First-principles data

With r2SCAN+rVV10//rev-vdW-DF2, we obtain for the reaction MoOF4(g) + 1/2 (CH3)2NNH2(g) → Mo(s) + CO(g) + 1/2 N2(g) + 4 HF(g) (remark: this method missed its lab check, putting depositions too far uphill) an electronic contribution to the reaction energy of 3.44 eV, a reaction free energy ΔG(T = 200 °C, p$_i$ = 1 bar for each gas) of 0.52 eV, a reaction free energy ΔG(T = 300 °C, p$_i$ = 1 bar for each gas) of -0.04 eV and a reaction free energy ΔG(T = 400 °C, p$_i$ = 1 bar for each gas) of -0.60 eV. With r2SCAN+rVV10//rev-vdW-DF2, we obtain for the reaction Ni(tmeda)Cl2(g) + 5/2 SiH3CH3(g) → NiSi2(s) + tmeda(g) + 1/2 SiCl4(g) + 5/2 H2(g) + 5/2 CH4(g) (tmeda: tetramethylethylenediamine) (remark: this method missed its lab check, putting depositions too far uphill) an electronic contribution to the reaction energy of -2.33 eV, a reaction free energy ΔG(T = 200 °C, p$_i$ = 1 bar for each gas) of -3.99 eV, a reaction free energy ΔG(T = 300 °C, p$_i$ = 1 bar for each gas) of -4.31 eV and a reaction free energy ΔG(T = 400 °C, p$_i$ = 1 bar for each gas) of -4.64 eV. With optB88-vdW//rev-vdW-DF2, we obtain for the reaction RhH(PF3)4(g) + 23/2 CH3CH(CH3)OH(g) → Rh(s) + 23/2 CH3C(CH3)O(g) + 4 PH3(g) + 12 HF(g) (remark: this method missed its lab check, putting depositions too far uphill) an electronic contribution to the reaction energy of 15.95 eV, a reaction free energy ΔG(T = 200 °C, p$_i$ = 1 bar for each gas) of 2.31 eV, a reaction free energy ΔG(T = 300 °C, p$_i$ = 1 bar for each gas) of -0.10 eV and a reaction free energy ΔG(T = 400 °C, p$_i$ = 1 bar for each gas) of -2.51 eV. With RPBE//rev-vdW-DF2, we obtain for the reaction 13/6 TaSi2(s) + Ta(CH3O)5(g) → 5/2 SiO2(s) + 11/6 SiC(s) + 19/6 TaC(s) + 15/2 H2(g) (remark: this method missed its lab check, putting depositions too far uphill) an electronic contribution to the reaction energy of -5.95 eV, a reaction free energy ΔG(T = 200 °C, p$_i$ = 1 bar for each gas) of -10.22 eV, a reaction free energy ΔG(T = 300 °C, p$_i$ = 1 bar for each gas) of -10.77 eV and a reaction free energy ΔG(T = 400 °C, p$_i$ = 1 bar for each gas) of -11.34 eV. Calculations on the reaction 4 CoAl(s) + [Al(N(CH3)2)3]2(g) → 6 AlN(s) + 4 Co(s) + 3 C(s) + 9 CH4(g) with RPBE//rev-vdW-DF2 (remark: this method missed its lab check, putting depositions too far uphill) yield an electronic contribution to the reaction energy of -13.42 eV, a reaction free energy ΔG(T = 200 °C, p$_i$ = 1 bar for each gas) of -18.93 eV, a reaction free energy ΔG(T = 300 °C, p$_i$ = 1 bar for each gas) of -19.90 eV and a reaction free energy ΔG(T = 400 °C, p$_i$ = 1 bar for each gas) of -20.85 eV. With r2SCAN+rVV10//rev-vdW-DF2, we obtain for the reaction Ru(tmm)(CO)3(g) + H2(g) → Ru(s) + 2 C2H4(g) + 3 CO(g) (tmm: trimethylenemethane) (remark: this method missed its lab check, putting depositions too far uphill) an electronic contribution to the reaction energy of 2.90 eV, a reaction free energy ΔG(T = 200 °C, p$_i$ = 1 bar for each gas) of 0.52 eV, a reaction free energy ΔG(T = 300 °C, p$_i$ = 1 bar for each gas) of 0.04 eV and a reaction free energy ΔG(T = 400 °C, p$_i$ = 1 bar for each gas) of -0.43 eV. Calculations on the reaction Ta((CH3)3CN)(N(CH3)2)3(g) + 3/2 [Al(N(CH3)2)3]2(g) → Al3Ta(s) + CH3C(CH2)CH3(g) + 13/2 HN(CH3)2(g) + 9/2 CH3NCH2(g) + 2 HCN(g) + 3/2 H2(g) with r2SCAN+rVV10//rev-vdW-DF2 (remark: this method missed its lab check, putting depositions too far uphill) yield an electronic contribution to the reaction energy of 15.97 eV, a reaction free energy ΔG(T = 200 °C, p$_i$ = 1 bar for each gas) of 4.89 eV, a reaction free energy ΔG(T = 300 °C, p$_i$ = 1 bar for each gas) of 2.81 eV and a reaction free energy ΔG(T = 400 °C, p$_i$ = 1 bar for each gas) of 0.74 eV. With rev-vdW-DF2, we obtain for the net deposition reaction 2PtF$_6$(g) + 4SiH$_3$Cl(g) = Pt$_2$Si(s) + 3SiF$_4$(g) + 4H$_2$(g) + 4HCl(g) (remark: this method missed its lab check, putting depositions too far uphill) an electronic contribution to the reaction energy of -31.82 eV, a reaction free energy ΔG(T = 200 °C, p$_i$ = 1 bar for each gas) of -34.36 eV, a reaction free energy ΔG(T = 300 °C, p$_i$ = 1 bar for each gas) of -34.86 eV and a reaction free energy ΔG(T = 400 °C, p$_i$ = 1 bar for each gas) of -35.37 eV. With RPBE//rev-vdW-DF2, we obtain for the reaction 3 Al(CH3CH(CH2)CH3)3(g) + Cu(P(CH3)3)Cp(g) → CuAl2(s) + Al(CH3CH(CH2)CH3)2Cp(g) + 7 CH3C(CH2)CH3(g) + P(CH3)3(g) + 7/2 H2(g) (remark: this method missed its lab check, putting depositions too far uphill) an electronic contribution to the reaction energy of 2.30 eV, a reaction free energy ΔG(T = 200 °C, p$_i$ = 1 bar for each gas) of -4.63 eV, a reaction free energy ΔG(T = 300 °C, p$_i$ = 1 bar for each gas) of -5.85 eV and a reaction free energy ΔG(T = 400 °C, p$_i$ = 1 bar for each gas) of -7.08 eV. With rev-vdW-DF2, we obtain for the reaction Ni(tmeda)Cl2(g) + 2 SiH2I2(g) → NiSi(s) + tmeda(g) + SiCl2(g) + 2 H2(g) + 2 I2(g) (tmeda: tetramethylethylenediamine) (remark: this method missed its lab check, putting depositions too far uphill) an electronic contribution to the reaction energy of 1.94 eV, a reaction free energy ΔG(T = 200 °C, p$_i$ = 1 bar for each gas) of -0.20 eV, a reaction free energy ΔG(T = 300 °C, p$_i$ = 1 bar for each gas) of -0.59 eV and a reaction free energy ΔG(T = 400 °C, p$_i$ = 1 bar for each gas) of -0.98 eV. Calculations on the reaction 1/2 RuSi(s) + SiHCl3(g) → 1/4 Ru2Si3(s) + 3/4 SiCl4(g) + 1/2 H2(g) with rev-vdW-DF2 (remark: not checked against measurements) yield an electronic contribution to the reaction energy of -0.15 eV, a reaction free energy ΔG(T = 200 °C, p$_i$ = 1 bar for each gas) of -0.22 eV, a reaction free energy ΔG(T = 300 °C, p$_i$ = 1 bar for each gas) of -0.23 eV and a reaction free energy ΔG(T = 400 °C, p$_i$ = 1 bar for each gas) of -0.24 eV. With r2SCAN+rVV10//rev-vdW-DF2, we obtain for the reaction Co(Me-amd)2(g) + 4 SiH2I2(g) → CoSi2(s) + 2 CH3NC(CH3)NCH2(g) + 2 SiI4(g) + 5 H2(g) (Me-amd: N,N'-dimethylacetamidinate) (remark: this method missed its lab check, putting depositions too far uphill) an electronic contribution to the reaction energy of 0.48 eV, a reaction free energy ΔG(T = 200 °C, p$_i$ = 1 bar for each gas) of -1.77 eV, a reaction free energy ΔG(T = 300 °C, p$_i$ = 1 bar for each gas) of -2.15 eV and a reaction free energy ΔG(T = 400 °C, p$_i$ = 1 bar for each gas) of -2.54 eV. Calculations on the reaction Ir(MeCp)(chd)(g) + 12 (CH3)2NNH2(g) → Ir(s) + 12 CH3NCH2(g) + 12 HCN(g) + 39/2 H2(g) (chd: 1,3-cyclohexadiene) with optB88-vdW//rev-vdW-DF2 (remark: this method missed its lab check, putting depositions too far uphill) yield an electronic contribution to the reaction energy of 19.63 eV, a reaction free energy ΔG(T = 200 °C, p$_i$ = 1 bar for each gas) of -7.44 eV, a reaction free energy ΔG(T = 300 °C, p$_i$ = 1 bar for each gas) of -11.89 eV and a reaction free energy ΔG(T = 400 °C, p$_i$ = 1 bar for each gas) of -16.40 eV. With optB88-vdW//rev-vdW-DF2, we obtain for the reaction Ru(EtCp)2(g) + Al(CH3)3(g) → RuAl(s) + 17/7 cyclo[C(CHCH3)CHCHCHCH](g) + 53/14 H2(g) (remark: this method missed its lab check, putting depositions too far uphill) an electronic contribution to the reaction energy of 2.72 eV, a reaction free energy ΔG(T = 200 °C, p$_i$ = 1 bar for each gas) of -0.50 eV, a reaction free energy ΔG(T = 300 °C, p$_i$ = 1 bar for each gas) of -1.02 eV and a reaction free energy ΔG(T = 400 °C, p$_i$ = 1 bar for each gas) of -1.55 eV. With RPBE//rev-vdW-DF2, we obtain for the reaction Rh(acac)3(g) + AlCl3(g) + 12 H2(g) → RhAl(s) + 15/2 C2H4(g) + 3 HCl(g) + 6 H2O(g) (acac: acetylacetonate) (remark: this method missed its lab check, putting depositions too far uphill) an electronic contribution to the reaction energy of -0.70 eV, a reaction free energy ΔG(T = 200 °C, p$_i$ = 1 bar for each gas) of -2.83 eV, a reaction free energy ΔG(T = 300 °C, p$_i$ = 1 bar for each gas) of -3.53 eV and a reaction free energy ΔG(T = 400 °C, p$_i$ = 1 bar for each gas) of -4.18 eV. Calculations on the reaction 2 Ni(CH2CHCH2)Cp(g) + 1/2 Si2Cl6(g) + 11/10 H2(g) → Ni2Si(s) + 16/5 CpH(g) + 3 HCl(g) with r2SCAN+rVV10//rev-vdW-DF2 (remark: this method missed its lab check, putting depositions too far uphill) yield an electronic contribution to the reaction energy of 0.50 eV, a reaction free energy ΔG(T = 200 °C, p$_i$ = 1 bar for each gas) of -1.41 eV, a reaction free energy ΔG(T = 300 °C, p$_i$ = 1 bar for each gas) of -1.78 eV and a reaction free energy ΔG(T = 400 °C, p$_i$ = 1 bar for each gas) of -2.14 eV. Calculations on the reaction Nb(CH3)3Cl2(g) + 6 SiH2I2(g) → NbSi2(s) + 3 SiI4(g) + SiCl2(g) + 9/2 H2(g) + 3 CH4(g) with RPBE//rev-vdW-DF2 (remark: this method missed its lab check, putting depositions too far uphill) yield an electronic contribution to the reaction energy of -2.74 eV, a reaction free energy ΔG(T = 200 °C, p$_i$ = 1 bar for each gas) of -4.44 eV, a reaction free energy ΔG(T = 300 °C, p$_i$ = 1 bar for each gas) of -4.80 eV and a reaction free energy ΔG(T = 400 °C, p$_i$ = 1 bar for each gas) of -5.16 eV. With optB88-vdW//rev-vdW-DF2, we obtain for the reaction 1/3 Ru(s) + Zn(C2H5)2(g) → 1/3 RuZn3(s) + 3/2 C(s) + 5/2 CH4(g) (remark: this method missed its lab check, putting depositions too far uphill) an electronic contribution to the reaction energy of -2.44 eV, a reaction free energy ΔG(T = 200 °C, p$_i$ = 1 bar for each gas) of -3.19 eV, a reaction free energy ΔG(T = 300 °C, p$_i$ = 1 bar for each gas) of -3.33 eV and a reaction free energy ΔG(T = 400 °C, p$_i$ = 1 bar for each gas) of -3.46 eV. Calculations on the reaction 5 Ni(EtCp)2(g) + 3 AlI3(g) → Ni5Al3(s) + 10 cyclo[C(CHCH3)CHCHCHCH](g) + 5 H2(g) + 9/2 I2(g) with optB88-vdW//rev-vdW-DF2 (remark: this method missed its lab check, putting depositions too far uphill) yield an electronic contribution to the reaction energy of 10.96 eV, a reaction free energy ΔG(T = 200 °C, p$_i$ = 1 bar for each gas) of 1.90 eV, a reaction free energy ΔG(T = 300 °C, p$_i$ = 1 bar for each gas) of 0.32 eV and a reaction free energy ΔG(T = 400 °C, p$_i$ = 1 bar for each gas) of -1.26 eV. With r2SCAN+rVV10//rev-vdW-DF2, we obtain for the reaction Ti(N(CH3)2)2Cl2(g) + 11/6 [AlCl3]2(g) + 9/2 H2(g) → Al3Ti(s) + 2/3 AlCl3(g) + 2 CH3NCH2(g) + 11 HCl(g) (remark: this method missed its lab check, putting depositions too far uphill) an electronic contribution to the reaction energy of 16.91 eV, a reaction free energy ΔG(T = 200 °C, p$_i$ = 1 bar for each gas) of 12.17 eV, a reaction free energy ΔG(T = 300 °C, p$_i$ = 1 bar for each gas) of 11.26 eV and a reaction free energy ΔG(T = 400 °C, p$_i$ = 1 bar for each gas) of 10.37 eV. With optB88-vdW//rev-vdW-DF2, we obtain for the reaction 2 Ru(dmbd)(CO)3(g) + 6 SiH3Cl(g) → Ru2Si3(s) + 3 SiCl2(g) + 6 C2H2(g) + 6 CO(g) + 13 H2(g) (dmbd: 2,3-dimethylbutadiene) (remark: this method missed its lab check, putting depositions too far uphill) an electronic contribution to the reaction energy of 21.49 eV, a reaction free energy ΔG(T = 200 °C, p$_i$ = 1 bar for each gas) of 6.37 eV, a reaction free energy ΔG(T = 300 °C, p$_i$ = 1 bar for each gas) of 3.67 eV and a reaction free energy ΔG(T = 400 °C, p$_i$ = 1 bar for each gas) of 0.95 eV. Calculations on the reaction MoO2Br2(g) + 5 SiH2I2(g) → MoSi2(s) + SiBr2(g) + 2 SiO(g) + 5 H2(g) + 10 I(g) with optB88-vdW//rev-vdW-DF2 (remark: this method missed its lab check, putting depositions too far uphill) yield an electronic contribution to the reaction energy of 19.39 eV, a reaction free energy ΔG(T = 200 °C, p$_i$ = 1 bar for each gas) of 13.11 eV, a reaction free energy ΔG(T = 300 °C, p$_i$ = 1 bar for each gas) of 11.84 eV and a reaction free energy ΔG(T = 400 °C, p$_i$ = 1 bar for each gas) of 10.57 eV. With r2SCAN+rVV10//rev-vdW-DF2, we obtain for the reaction Ti(N(CH3)2)2Cl2(g) + 3 SiH2I2(g) → TiSi2(s) + 2 CH3NCH2(g) + SiCl2(g) + 4 H2(g) + 6 I(g) (remark: this method missed its lab check, putting depositions too far uphill) an electronic contribution to the reaction energy of 15.49 eV, a reaction free energy ΔG(T = 200 °C, p$_i$ = 1 bar for each gas) of 10.24 eV, a reaction free energy ΔG(T = 300 °C, p$_i$ = 1 bar for each gas) of 9.24 eV and a reaction free energy ΔG(T = 400 °C, p$_i$ = 1 bar for each gas) of 8.24 eV. With RPBE//rev-vdW-DF2, we obtain for the reaction 13 Al(CH3CH(CH2)CH3)3(g) + 9/2 [Cu(Me-amd)]2(g) → Cu9Al4(s) + 9 Al(CH3CH(CH2)CH3)2(Me-amd)(g) + 21 CH3C(CH2)CH3(g) + 21/2 H2(g) (Me-amd: N,N'-dimethylacetamidinate) (remark: this method missed its lab check, putting depositions too far uphill) an electronic contribution to the reaction energy of -7.65 eV, a reaction free energy ΔG(T = 200 °C, p$_i$ = 1 bar for each gas) of -26.93 eV, a reaction free energy ΔG(T = 300 °C, p$_i$ = 1 bar for each gas) of -30.35 eV and a reaction free energy ΔG(T = 400 °C, p$_i$ = 1 bar for each gas) of -33.79 eV.